First-principles data

Formula & System & Theory & Remark & Result \\
\hline
Al adsorbed on free-standing single-layer h-BN & - & DFT-HSE06 & not checked against measurements & binding energy of the free neutral atom to the sheet (positive if bound) 0.10 eV \\
Σ13 (510)[001] symmetric tilt grain boundary in diamond-cubic Si & - & DFT-PBEsol & not checked against measurements; a lower structure may exist & W_sep 2.68 J/m2 \\
amorphous Si3N4 with 4.3 NH2 and 4.3 NH per nm² & tricarbonyl(trimethylenemethane)ruthenium adsorbed on a full inhibitor layer of acetylacetone (enol) (bound by Hacac + NH2* → C5H7O2* + NH3; 3.4 per nm²), 1.16 nm² cell, gas at 10 Pa & transition-state theory on ωB97M-V//r2SCAN+rVV10 & not checked against measurements; one patch of a glass that a learned potential made; the slab has a lower form; with estimated vibrations & base-10 logarithm of the equilibrium fractional coverage of the intact adsorbate at 250 °C, without reactions -9.4 \\
wurtzite AlN co-doped with Zn (16.7% of cation sites) and Ti (16.7% of cation sites) & (0001) film, in-plane biaxial strain -2%, a single quasi-random Al32Zn8Ti8N48 configuration & DFT-r2SCAN & not checked against measurements & longitudinal sound velocity v_33^D 9.58 km s⁻¹ \\
orthorhombic Hf0.5Zr0.5O2(100)/amorphous SiO2 stack & Zr atom (bonded to 7 O at 1.97 to 2.54 Å; 2.2 Å from the defect's centre; 1.3 Å into the orthorhombic Hf0.5Zr0.5O2 from the interface) at an O vacancy (charge +2; 0.4 Å into the orthorhombic Hf0.5Zr0.5O2 from the interface) in a stack & r2SCAN ΔSCF on HSE06 geometries & atoms' shifts narrowly missed their lab check; one small model of the interface; the alloy is an ordered stand-in; atoms move off their sites & core-level Zr 3d binding-energy shift (relative to the mean line inside the orthorhombic Hf0.5Zr0.5O2 without the defect) 0.11 eV \\
non-crystalline SiO2 bearing 4.1 fluorine atoms per nm² & etch step (*O)2SiF2 + CF3(g) → (*O)SiF2(CF3) + *O• (CF3• breaking the Si-O back bond, from the Si side), starting coordination of one Si at the site: 2 F at 1.56, 1.58 Å + 2 O at 1.60, 1.61 Å, scissile bond 1.61 Å, A_cell = 1.45 nm² & r2SCAN+rVV10 & one patch of a glass that a learned potential made; one site of one small amorphous model; the surface is metastable, as it has a lower form; charges from the smooth valence density & total Bader charge Q of the gas-derived atoms in the TS structure -0.65 e; total Bader charge of the gas-derived atoms in the adsorbed product state -0.68 e \\
wurtzite-type Al0.75Sc0.25N with boron substituted on 8.33% of the cation sites & (0001) film, in-plane biaxial strain +1%, a single quasi-random Al32Sc12B4N48 configuration & DFT (LDA) & not checked against measurements & a lattice parameter 3.218 Å; cell length c 4.844 Å \\
aqueous cleavage of the Si-O bond of Si(CH3)3-OSi(CH3)2(OSi(CH3)3) by acid hydrolysis with H3O⁺ & 3 more waters included explicitly, 1 mol dm⁻³ etchant, proceeds directly with no adduct & ωB97M-V/SMD//B3LYP-D4 & this method missed its lab check; probably too high, as the hydronium must stay beside the bond & Gibbs free energy of the reactant complex relative to the separated reactants at 25 °C 24.4 kJ/mol; Gibbs energy of the transition state relative to the separated reactants (Si-O forms and Si-O breaks, 25 °C) 84.2 kJ/mol; ΔG_PC relative to isolated reactants (T = 25 °C) 37.7 kJ/mol \\